organosilicate glass (SiCOH) with two methyl groups to three Si (modelled as Si27C18O45H54), reaction Si-CH3 + HF → Si-F + CH4 of one molecule with one Si-CH3 bond, at one 1.84 Å bond picked for a low product, with the attacked Si bonded to 3 O and 1 C, and the leaving C to 3 H and 1 Si at angles of 107°, 112° and 113° to the bond
functional: PBE0-D3(BJ) on r²SCAN+rVV10 geometries
remark: not checked against measurements; the glass is a bond-switching model
reactant complex energy with respect to the isolated molecule and the empty glass: -0.18 eV